PET-OMat-S (machine-learned potential) run on Be₆Cd₂Zn₄Te₁₁Br in Cm, no. 8, close pair finished: interaction energy of the pair (negative for attraction) = 0.278 eV
hybrid DFT (HSE06) run on CdGa6N2P5 in C2, middle pair (remark: doubtful: it includes the strain energy of another functional's geometry) finished: interaction energy of the pair (negative for attraction) = -0.311 eV
SevenNet-0 (machine-learned potential) run on YMg₇C₈N₁₆ in P2/m, no. 10, far pair (remark: doubtful: the cell's symmetry or starting geometry may have kept it from a lower structure) finished: interaction energy of the pair (negative for attraction) = 0.337 eV
PET-MAD-S 1.6 (machine-learned potential) run on La6In2Au10Ag3Ga9 in C2, close pair (remark: doubtful) finished: interaction energy of the pair (negative for attraction) = 0.055 eV
PET-MAD-S 1.6 (machine-learned potential) run on In8PoS7Se4 in Cm, close pair finished: interaction energy of the pair (negative for attraction) = 0.392 eV
r2SCAN+D3(BJ)-ATM run on Sr6Y3CdAg5 in C2/m, far pair (remark: doubtful: it includes the strain energy of another functional's geometry) finished: interaction energy of the pair (negative for attraction) = -0.015 eV
PET-OMat-S (machine-learned potential) run on Zr7SnNb2C4N6 in Cm, middle pair finished: interaction energy of the pair (negative for attraction) = 0.047 eV
PET-OMat-S (machine-learned potential) run on Mg₇PbGe₄ in Cm, no. 8, far pair (remark: doubtful: the cells may differ in a second way, such as a distortion that only some of them made, so their differences needn't come from the stated change) finished: interaction energy of the pair (negative for attraction) = -1.003 eV